DFT results

Formula  Symmetry  Theory  Volume [A^3/atom]
AlSb2Zr2  P21  r2SCAN+rVV10  21.6
In2SbSe5  P3m1  r2SCAN+rVV10  26.4